Calculated properties

1. amorphous In-Zn mixed oxide with a molar In-to-Zn ratio of 1:2, O atom (neighbours Zn at 1.94 Å (which has 4 O), Zn at 1.98 Å (4 O), Zn at 2.02 Å (4 O), In at 2.13 Å (4 O); 2.59 Å from the defect) at an O vacancy holding two H (charge 0; as two H on metals; the missing O was bonded to 1 In and 3 Zn; nearest metals Zn at 1.8 Å, In at 1.8 Å, Zn at 2.2 Å, Zn at 2.7 Å and In at 3.2 Å): DFT (r2SCAN) (remark: such values missed their lab check; a learned potential made the glass) electric quadrupole coupling constant C_Q of the O-17 nucleus -3.22 MHz, electric field gradient asymmetry parameter 0.42
2. amorphous In-Ga oxide (In:Ga = 1:5), O atom (neighbours Ga at 1.82 Å (which has 5 O), In at 2.07 Å (5 O), In at 2.08 Å (6 O)), defect-free, quenched sample 5, 1 eV broadening, energy scale calibrated to ZnO's measured peak: LAK with a full core hole on r2SCAN geometries (remark: such values missed their lab check; a learned potential made the glass) oxygen K-edge XAS onset (0.25 Mb cross-section threshold) 532.15 eV, intensity-weighted mean energy of the O K-edge absorption (528–548 eV) 538.74 eV, energy of the 1st of 3 peaks in the oxygen K-edge X-ray absorption spectrum 533.7 eV, O K-edge XAS peak position (peak 2 of 3) 537.5 eV, O K-edge absorption peak energy (3rd of 3 peaks) 539.7 eV
3. O migration along the coincidence-lattice interface of Rh(111) with Si-terminated 3C-SiC(111), surface cell ratio 4:3, misorientation 30°, ε1 = 0.7% and ε2 = 0.7% in SiC: DFT-PBEsol (remark: the same calculation in r2SCAN missed its lab check; an idealized interface) Ea along [-101], with any defect formation energy included 1.48 eV, Ea along [1-21], with any defect formation energy included 1.48 eV, activation energy difference relative to bulk diffusion, along the easiest direction 0.00 eV, lowest grain-boundary diffusion activation energy relative to bulk, including the segregation energy -1.74 eV
4. substrate-free ZrO₂ film 6 cation layers thick, cut parallel to the (001) plane of the monoclinic P21/c crystal, 2×1 surface cell, unpassivated surfaces, 1 Al_Zr and 1 F_O co-doping per 54 Å² supercell, dopants in the next-to-outermost cation layer: r2SCAN+rVV10 (remark: not checked against measurements) closest Al···F contact distance 1.85 Å, mean bond-vector change far from the dopant atoms 0.01 Å
5. surface reaction CHCHCHCHCCH_ads → CHCCHCHCHC_ads + H_ads on TiN(100), N/Ti termination: RPBE//rev-vdW-DF2 forward activation barrier from the adsorbed reactant 1.36 eV
6. amorphous In-Ga-Zn oxide (In:Ga:Zn = 3:2:1), O atom (bonded to 2 In and 1 Ga; 3.20 Å from the defect) at an O vacancy holding one H (charge -1; as H on metal; the missing O was bonded to 2 In and 1 Ga; nearest metals In at 1.9 Å, In at 2.1 Å, Ga at 2.4 Å, Ga at 3.3 Å and Ga at 3.4 Å): DFT (r2SCAN) (remark: not checked against measurements; a learned potential made the glass; it may ionize in a larger cell; metals trap two of the electrons, and in HSE06 such forms are almost never as stable as charge +1; without the cell's charged background, about 0.2 eV higher per unit of positive charge; with the core hole its sign may differ) initial-state oxygen 1s core-electron binding energy minus its mean value in the film without defects -0.05 eV, O 1s binding energy shift in the initial-state approximation, relative to the same atom without the defect -0.02 eV
7. clean (-111)-oriented monoclinic ZrO₂ surface, surface Zr atom (bonded to 6 O, and to O of the adsorbate; 1.4 Å below the adsorbate-free surface's top heavy atom; one of 2 alike) beside reacted EtCOOH (split into C3H5O2 (on Zr) and H (on O)), at a coverage of 0.75/nm²: r2SCAN+rVV10 (remark: other products may be lower) shortest Zr–O bond length 2.06 Å, longest Zr–O bond length 2.22 Å, length of the Zr-O bond to the adsorbed species 2.18 Å
8. the aqueous cleavage of the Ge-O bond of GeCl(OH)2-OGeH3 (a cluster model of GeO2) by H3PO4, 3 further explicit waters, etchant at 1 mol/L, associative path: r2SCAN-D4/SMD//B3LYP-D4 (remark: this method missed its lab check) common logarithm of the transition-state theory (TST) rate per bond per second in 1 molar etchant at 25 °C 8.0
9. Mo (space group Im-3m, no. 229), interstitial C paired with interstitial H, pair at 2.43 Å in a cell of 108 lattice sites, bridged by 2 host atoms, 6 Mo in the first shell of C, 4 in that of H: PBEsol on rescaled r2SCAN geometries (remark: not checked against measurements; the interaction reaches far, so further shells and periodic images may matter) binding energy (positive for attraction) 0.010 eV
10. reaction [Pt(C₂HO₄)(H₂O)₃]⁺ ⇌ [Pt(C₂O₄)(H₂O)₂] + H₂O + H⁺ in aqueous solution, ligand, in any protonation state: oxalate: PBE0-D3(BJ)/SMD//B3LYP-D4 with no outer waters and a literature proton hydration energy (remark: the same calculation in ωB97M-V/SMD missed its lab check; the method's mean absolute error on like measurements is 4.1 log units) dissociation constant (pKa, 25 °C) -6.4
11. V_O with 2 N substituting for 2 adjacent O, near the amorphous HfO₂/amorphous In₂O₃ interface, within non-crystalline In₂O₃, 1.3 Å from interface no. 1: DFT (r2SCAN) (remark: one site in one model; a nearby site is lower; a lower state of another sort isn't counted; a lower structure may be missing; the defect moves or rebonds away from this site; an unsure charge correction; not checked against measurements) passivation reaction energy (negative if exothermic) exchanging atoms with N₂ molecules and O₂ molecules, Fermi level at mid-gap of amorphous In₂O₃ 5.96 eV
12. 4H-SiC, scandium-magnesium pair (Sc_Si–Mg_Si), 4H polytype, charge 0, spin 3/2, on the hexagonal site of Si and the quasi-cubic site of Si, about Cs symmetry, nucleus: Si with 4 C at 1.82 to 1.89 Å, 1.82 Å from the atom with the most spin, mean of 2 alike: r2SCAN on HSE06 geometries (remark: the ground state is unsure) spin-up minus spin-down electron count in the atom's Voronoi cell 0.002 electrons